Computed values

- a-InGaZnO (In:Ga:Zn = 3:1:2), O atom (bonded to 4 In; 2.38 Å from the defect) at an O vacancy holding one H (charge +1; as H on metal; the missing O was bonded to 3 In and 1 Zn; nearest metals Zn at 1.7 Å, In at 2.2 Å, In at 2.5 Å, In at 2.6 Å and In at 3.4 Å): HSE06 on r2SCAN geometries (remark: such values missed their lab check; a learned potential made the glass; includes a lasting rearrangement of the glass) ¹⁷O NMR quadrupolar coupling parameter C_Q 1.03 MHz
- α-cristobalite SiO2(101) with 4.9 single silanols per nm², surface O atom (bonded to H and Si, and to Ge of the adsorbate; donating an H bond to O; level with the adsorbate-free surface's top heavy atom) beside intact adsorbed GeF4, coverage 0.61 per nm²: PBEsol ΔSCF on r2SCAN+rVV10 geometries (remark: its lab check passed, but had no case like this; at best metastable, as a reacted form is lower) O 1s core-electron binding energy (CEBE) from the adsorbate-free substrate's vacuum level on a scale anchored to one measured line 539.48 eV, XPS chemical shift of O 1s from the substrate component 1.54 eV
- the reaction Mo(CH2CHCH2)Cp(CO)2* → Mo(CH2CHCH2)Cp(CO)* + CO* on Mo(110) precovered with 4.6 H per nm², 1.75 nm² cell: harmonic transition-state theory on RPBE//rev-vdW-DF2 (remark: a bond is so stretched that an adsorbate may be little more than its pieces; an adsorbed state may be short-lived; may be too fast, as any rise to the separated fragments isn't counted) log10 of the forward rate constant in s⁻¹ at 200 °C 8.9, log10 of the forward rate constant in s⁻¹ at 300 °C 9.5, log10 of the forward rate constant in s⁻¹ at 400 °C 9.9
- Mo1 Si2 (I4/mmm), C11b phase, under uniaxial compressive stress along [110]: r2SCAN (remark: past the first instability in r2SCAN) lowest phonon frequency at 16% compressive strain (small-supercell wavevectors, translational modes excluded, negative if imaginary) -3.34 THz
- amorphous InGaZnO4 generated with a cooling rate of 270 K/ps, O atom (bonded to 2 In and 1 Ga; 3.19 Å from the defect) at an O vacancy (charge 0; the missing O was bonded to 2 In and 1 Ga; nearest metals In at 1.7 Å, In at 2.1 Å, Ga at 2.4 Å, Ga at 3.1 Å and Ga at 3.4 Å): LAK on r2SCAN geometries (remark: such values missed their lab check; a learned potential made the glass; the structure isn't a minimum in HSE06) ¹⁷O NMR quadrupolar coupling parameter C_Q 5.68 MHz
- Si0.5Ge0.5(100)-(2×1) with one Cl per dimer atom, etch step (*Si)SiCl3 + HCl(g) → *SiH + SiCl4(g) (HCl breaking the last Si-Si back bond; once the site has reacted with 2 Cl2), simulation cell with a 1.22 nm² cross-section parallel to the surface: r2SCAN+rVV10 (remark: includes the strain of a crowded layer; one random arrangement of the alloy) zero-point energy contribution to the adsorption energy prior to reaction 0.03 eV
- surface reaction N(CH3)2(ads) + O(ads) → CH3NCH2(ads) + OH(ads) on Cu(111): harmonic transition-state theory on optB88-vdW//rev-vdW-DF2 (remark: the same calculation in rev-vdW-DF2 missed its lab check on barriers) log10 k_fwd (s⁻¹ per site, unit coverages) at 200 °C 6.2, log10 k_fwd (s⁻¹ per site, unit coverages) at 300 °C 7.5, log10 k_fwd (s⁻¹ per site, unit coverages) at 400 °C 8.4, log10 k_b (s⁻¹ per site, unit coverages) at 300 °C 2.7
- atomic Br adlayer on N-terminated ε-TaN(10-11), 1.12 nm² of surface per periodic cell: optB88-vdW//rev-vdW-DF2 (remark: not checked against measurements; the surface itself rearranges) average formation energy per adsorbate at a coverage of 8.9 nm⁻², relative to gas-phase Br2 -1.95 eV, average formation energy per adsorbate at a coverage of 10.7 nm⁻², relative to gas-phase Br2 -1.58 eV
- alpha-Al2O3 (R-3c), Sb on Al's site, net spin 1 μB at charge +1 and 0 μB at charge 0: HSE06 (remark: one charge is never the lowest (negative U); such energies were too low in their lab check) vertical emission energy for radiative electron capture at charge state +1 2.49 eV, vertical excitation energy from the defect level to the CBM, initial charge state 0 5.49 eV, vertical transition energy for radiative hole capture, initial charge state 0 2.62 eV, vertical photoionization energy for hole emission from charge state +1 5.62 eV
- polar orthorhombic (Pca21) Hf0.5Zr0.5O2 with Ce on 6.25% of the cation sites, (111) thin film under 0% epitaxial strain, equal biaxial, one Hf15Zr15Ce2O64 SQS supercell, single-domain, Cartesian 1 along the longest lattice vector of the polar cell, 3 along +P with fluorite as the zero of polarization: r2SCAN (remark: not checked against measurements) elastic stiffness coefficient c44 (Voigt notation) 88 GPa, elastic stiffness coefficient c55 (Voigt notation) 82 GPa, elastic stiffness coefficient c66 (Voigt notation) 121 GPa
- a-InZnO (In:Zn = 1:3), Zn atom (bonded to 4 O at 1.90 to 2.04 Å) (the higher in coupling of 2 such), quenched structure 2, no defects: HSE06 on r2SCAN geometries (remark: such values missed their lab check; a learned potential made the glass) ⁶⁷Zn quadrupolar coupling constant C_Q 18.8 MHz
- V_O–H complex near the a-SiO2/a-InGaZnO4 interface, distance from interface 1 into the amorphous SiO2: 5.6 Å: r2SCAN (remark: one site in one model; shallow levels aren't counted; the passivant doesn't stay bonded at the defect; its depth differs with its charge) equilibrium charge state for E_F = E_VBM of a-InGaZnO4 3 e, stable charge q with the Fermi energy at the amorphous InGaZnO4 conduction-band edge 1 e